First-principles data

According to PET-OMat-S (machine-learned potential), Ag6 In1 Sn1 (No. 123) ((001) biaxial strain, ε = +1.5%) has a strain energy of 0.513 meV per atom and a mean in-plane stress σ_∥ (positive = tensile) of 0.231 GPa. According to GGA-PBE, K1 La1 O3 Pd1 (No. 12) (under biaxial strain of +1.6% in the (010) plane, other dimensions fixed) has a strain energy of 3.489 meV per atom and a mean in-plane stress σ_∥ (positive = tensile) of 2.276 GPa. According to MACE-MPA-0 (machine-learned potential), C1 Mn2 Re1 Sn1 (No. 123) ((001) biaxial strain, ε = +1%) has a strain energy of 1.884 meV per atom and a mean in-plane stress σ_∥ (positive = tensile) of 2.291 GPa. At the PET-OMAD-S (machine-learned potential) level, an atomically thin sheet of S3 Se1 Ta1 W1 (uniaxial strain of +1% in the sheet plane, transverse to the shortest primitive vector) shows a strain energy of 0.893 meV per atom and a uniaxial stress (tension positive) of 0.933 N/m.